Q: What does DFT-r2SCAN give for the F_Mo–N_i pair (with F off-center) in molybdenum (space group Im-3m, #229) (supercell, N_sites = 108) (remark: not checked against measurements; may include binding to the vacancy beside F; the interaction reaches far, so further shells and periodic images may matter)?
A: The binding energy (of the most stable configuration found, positive if they attract) is 1.903 eV.

Q: What does PBEsol on rescaled r²SCAN geometries give for the substitutional Mo-Ti pair (both on Cu sites) in copper (space group Fm-3m, #225) (supercell, N_sites = 108) (remark: the same calculation in r2SCAN missed its lab check on indium's pairs in Cu and Ag; the interaction reaches far, so further shells and periodic images may matter)?
A: The binding energy (of the most stable configuration found, positive if they attract) is 0.442 eV.

Task: estimate the RPBE on rescaled r²SCAN geometries result for the H-O interstitial pair in ruthenium (space group P6_3/mmc, #194) (96-site cell, pair separation 4.14 Å, no common host neighbours, H with 6 and O with 4 Ru neighbours) (remark: not checked against measurements).
Answer: binding energy (positive if they attract) -0.002 eV